Calculated properties

Q: What does DD-RSH-CAM give for Cl replacing Te in sphalerite-type cadmium telluride (remark: a charge may not be stable; a further charge may be stable; this method missed its lab check)?
A: The most positive stable charge is 1 e and the lowest stable defect charge state is -1 e.

Task: estimate the r2SCAN+rVV10 result for a Si atom (bonded to 2 H and 2 Cl) of intact adsorbed SiH2Cl2 on bare β-Si3N4(10-10) (coverage 0.76 per nm²) (remark: at best metastable, as a reacted form is lower).
Answer: min. Si-H bond distance 1.46 Å, maximum Si–H bond length 1.47 Å, min. Si-Cl bond distance 2.03 Å, maximum Si–Cl bond length 2.27 Å and Δz above the uppermost heavy atom of the adsorbate-free surface 2.5 Å

Task: estimate the G0W0@ωB97X-D3(BJ)//ωB97X-D3(BJ) result for gaseous LaCl3(py) (name: trichloro(pyridine)lanthanum) (remark: not checked against measurements).
Answer: E_B of occupied level 19 (numbered from the HOMO, degenerate levels grouped) 26.6 eV, E_B of occupied level 20 (numbered from the HOMO, degenerate levels grouped) 26.6 eV, E_B of occupied level 21 (numbered from the HOMO, degenerate levels grouped) 26.7 eV and E_B of occupied level 22 (numbered from the HOMO, degenerate levels grouped) 30.6 eV

Task: estimate the ωB97M-V//r2SCAN+rVV10 result for SiMe3Cl adsorbed on GaN(0001), with three F for every four top Ga atoms (non-dissociative adsorption, θ = 0.95 nm⁻²) (remark: not checked against measurements; the slab has an unscreened polarization field; at best metastable, as a reacted form is lower in r2SCAN+rVV10; a bond of the surface opens).
Answer: E_ads (negative for stable adsorption) -1.28 eV

Task: estimate the HSE06 result for Sc on Si's site next to vanadium (V, which isn't a vacancy) on Si's site in 4H-SiC (space group P63mc) (4H polytype, charge +1, spin 1/2, on the quasi-cubic site of Si and the quasi-cubic site of Si, about C1 symmetry, nucleus: C with 4 Si at 1.88 to 1.90 Å, 2.81 Å from the atom with the most spin, the lower in isotropic coupling's size of 2 such).
Answer: ¹³C hyperfine tensor eigenvalue with the smallest absolute value 7.18 MHz, middle principal component of the carbon-13 HFC tensor (ordered by magnitude) 7.35 MHz, ¹³C hyperfine principal value A_zz (largest in magnitude) 29.8 MHz and core polarisation term of the ¹³C isotropic HFCC -8.05 MHz

Q: What does TASK give for a Ge vacancy near the interface of SiO2 on Si0.5Ge0.5(001) strained to Si (3.7 Å into the Si0.5Ge0.5 from interface 1, at a site bonded to 1 Ge + 3 Si) (remark: one site in one model; shallow levels aren't counted)?
A: The equilibrium trap charge state with the Fermi level at E_v of Si₀.₅Ge₀.₅ is 0.00 e and the favored charge state under n-type-limit conditions, E_F = E_C of Si₀.₅Ge₀.₅ is -2 e.

Task: estimate the r2SCAN+rVV10 result for the etch step (*Si)2SiBr2 + HF(g) → (*Si)SiBr2F + *SiH (HF breaking the Si-Si back bond; once the site has reacted with 1 Br2) on dimerized Si(100)-(2×1) with one terminal Si-Br bond per dimer atom (1.18 nm² surface cell) (remark: includes the strain of a crowded layer; its k-points omit Γ, so the gap may be too wide; one ligand starts as a bridge to another atom).
Answer: highest occupied level of the slab relative to the vacuum level before reaction -5.82 eV and E_LUMO − E_vac of the slab before reaction -4.41 eV

Q: What does r2SCAN give for a Ga atom (bonded to 4 O; 2.90 Å from the defect) at interstitial H (charge -1; as a hydroxyl; nearest metals Ga at 2.5 Å, Zn at 2.6 Å, Zn at 2.6 Å, Zn at 2.9 Å and Ga at 2.9 Å) in amorphous In-Ga-Zn oxide (In:Ga:Zn = 1:1:4) (remark: such values missed their lab check; a learned potential made the glass; it may ionize in a larger cell; metals trap two of the electrons, and in HSE06 such forms are almost never as stable as charge +1)?
A: The C_Q(⁷¹Ga) is 8.5 MHz and the electric-field-gradient (EFG) asymmetry η is 0.07.

Q: What does r2SCAN+rVV10 give for HNMe2 adsorbed on α-cristobalite SiO2(101) with 4.9 OCH3 per nm² (non-dissociative adsorption, θ = 0.61 nm⁻²) (remark: not checked against measurements; distant slab atoms move, so it may depend on the cell's size)?
A: The E_ads (negative for stable adsorption) is -0.41 eV.

Task: estimate the PW6B95-D3(BJ)//ωB97X-D3(BJ) result for the product complex of the gas-phase ligand exchange ScCp3 + AlCl3 → ScCp2Cl + AlCpCl2 (calculated as a singlet) (remark: not checked against measurements).
Answer: relative enthalpy ΔH at 298 K (isolated reactants taken as zero) -178.5 kJ mol⁻¹

Q: What does ωB97M-V//r2SCAN+rVV10 give for the reaction Ga(C2H5)* + F* + Zn(C2H5)2(g) → Ga(C2H5)2* + ZnF(C2H5)(g) at a top Ga atom (originally bonded to 5 F) on GaF₃(011̄2) slab at its fivefold-coordinated site (2.01 nm² surface cell) (remark: not checked against measurements; a state may be metastable)?
A: The reaction energy of ligand uptake is 0.89 eV.

Q: What does PBEsol ΔSCF on r2SCAN geometries give for a Pt atom (bonded to 1 O at 2.00 Å and 9 Pt at 2.70 to 2.96 Å; bonded to the added O; in the electrode's outer plane) at interstitial O (1.9 Å into the monoclinic HfO2(010) from the electrode's outer plane) in a stack of Pt(111)/monoclinic HfO₂(010)/Pt(111) stack (remark: atoms' shifts narrowly missed their lab check; one small model of the interface)?
A: The Pt 4f CLS vs. the average BE in the defect-free electrode interior is 0.42 eV, the initial-state part of ΔE_B(Pt 4f) w.r.t. the mean E_B of interior electrode sites with the defect absent is 0.28 eV and the Pt 4f BE shift due to core-hole screening, relative to the mean line inside the electrode with the defect absent is 0.14 eV.

Task: estimate the r2SCAN result for GaSb (F-43m) with Se on 1.56% of the Sb sites (2.7×10²⁰ cm⁻³) (periodic array of neutral dopants, at the undoped r2SCAN+rVV10 lattice) (remark: the same calculation in HSE06 missed its lab check).
Answer: spin-orbit-induced relative change in m*_opt of the undoped host at equivalent rigid-band electron doping 1 %

Task: estimate the ωB97X-D3(BJ) result for the gas-phase protolysis Rh(CH2CHCH2)3 + CH3C(O)OH → Rh(CH2CHCH2)2(CH3C(O)O) + CH3CHCH2.
Answer: r(Rh–C) of the reacting bond in the first reactant 2.13 Å, Mayer bond order of the reacting Rh-C bond in the first reactant 1.77, Rh Hirshfeld charge (first reactant) 0.39 e, internuclear distance of the reacting H–O bond in the second reactant 0.97 Å and Mayer's bond order for the reacting hydrogen-oxygen bond in the second-listed reactant 0.95

Q: What does r2SCAN+rVV10 on rescaled rev-vdW-DF2 geometries give for Si absorbed interstitially beneath the N-terminated (101̄1) surface of ε-phase TaN (1.2 silicon atoms per nm², in the most stable of the sites lying 2.15 to 4.3 Å under the surface) (remark: the same calculation in rev-vdW-DF2 missed its lab check on pure metals; a host atom moved far off its site; metastable, as a structure with a displaced host atom lies over 1 eV lower)?
A: The absorption energy (Si taken from solid Si, negative if exothermic) is 7.96 eV and the ΔE vs. Si(ads) is 8.29 eV.

Q: What does DD-PBE0 give for an interstitial O2 molecule in amorphous In-Zn oxide (In:Zn = 1:2) (mean over sites beside voids) (remark: a learned potential made the glass; not checked against measurements, and a related check on crystals missed)?
A: The correlation energy U including structural relaxation is 0.52 eV.

Q: What does HSE06 give for a Si atom (bonded to 1 O at 1.63 Å, 2 N at 1.71 to 1.72 Å and 1 Si at 2.42 Å; 1.4 Å from the defect's centre; 1.0 Å into the amorphous Si4O5N2 from the interface) at an N vacancy (charge 0; spin moment 1 μB; 0.4 Å into the amorphous Si4O5N2 from the interface) in a stack of Si(001)–Si₄O₅N₂ interface (remark: one small model of the interface)?
A: The ground-state intrinsic atomic orbital (IAO) charge on the silicon atom is 1.20 e.

Q: What does B2GP-PLYP-D3(BJ)//ωB97X-D3(BJ) give for the gas-phase dissociative ionization e⁻ + InMe2(iPr-amd) → InMe2 + iPr-amd⁺ (rearranged) + 2 e⁻ (iPr-amd: N,N'-diisopropylacetamidinato) (remark: not checked against measurements)?
A: The thermochemical threshold at 0 K is 9.31 eV.

Q: What does LAK on r2SCAN geometries give for a Zn atom (bonded to 4 O; 3.54 Å from the defect) at interstitial H (charge -1; as H on metal; nearest metals Zn at 1.6 Å, In at 1.9 Å, Zn at 2.4 Å, Zn at 3.1 Å and Zn at 3.4 Å) in indium zinc oxide (amorphous, 1 In per 3 Zn) (remark: such values missed their lab check; a learned potential made the glass; usually not the lowest form at this charge)?
A: The nuclear quadrupole coupling constant C_Q of ⁶⁷Zn is 28.0 MHz.

Task: estimate the r2SCAN-D4//ωB97X-D3(BJ) result for the gas-phase dissociation Sc(NH2)(OiPr)2 → Sc(NH2)(OiPr) + OiPr (remark: not checked against measurements).
Answer: dissociation energy at 0 K 4.90 eV

Task: estimate the rev-vdW-DF2 result for an ordered monolayer of the thiol C11H24OS (R-SH → RS* + H*, R = 11-hydroxyundecyl, H* on a surface anion) on bare ZnO(101̄0) in the wurtzite structure (2.98 molecules/nm², 1 per cell) (remark: this kind of calculation missed its lab check).
Answer: monolayer thickness (top atom of the uncoated surface to top atom of the molecules, excluding H) 9.5 Å

Q: What does transition-state theory on r2SCAN+rVV10 give for the reaction Si-O + H2S → Si-SH + H-O of one molecule with one Si-O bond in La₂Si₂O₇ with an amorphous structure (attack on Si bonded to 4 O, cleaving one typical 1.66 Å bond to O that bridges 2 Si at 118°) (remark: not checked against measurements; a learned potential made the glass; other bonds change too; may be several orders of magnitude too high; the search is unsure in glasses with a metal; the highest of 2 saddles; includes the molecule's move from another atom, where it may react more easily; rough, as the saddle's unstable mode wasn't resolved; a higher saddle may lie on the way; no tunnelling or back reaction)?
A: The log10(k/s⁻¹) at 25 °C, with the molecule already next to the bond is -4.8.

Q: What does LDA give for (La, Sb) co-doped anatase TiO₂ (1 La_Ti + 1 Sb_Ti in 16 f.u.) (stress-free Pm cell, most stable ordering found, in the frame of the ideal anatase cell with a ≤ b) (remark: not checked against measurements; functionals give different space groups)?
A: The cell parameter a is 3.750 Å, the cell length b is 3.770 Å, the c-axis lattice constant is 9.913 Å, the volume per f.u. is 35.03 Å^3 and the maximum deviation of the cell angles from 90° is 0.4 degrees.

Q: What does ωB97M-V/C-PCM//B3LYP-D4 give for peracetic acid (PAA) oxidation of the Si–Si bond of the Si model cluster Si(OH)₃–SiH(SiH₃)₂ in aqueous solution (microsolvated by 3 additional H2O, c(etchant) = 1 mol/L, oxidation in multiple steps) (remark: this method missed its lab check; in ωB97M-V/SMD it lies below a neighboring minimum, so is no barrier from that side)?
A: The Gibbs free energy of the second transition state (H transfer) relative to the separated reactants at 25 °C is 53.3 kJ mol⁻¹.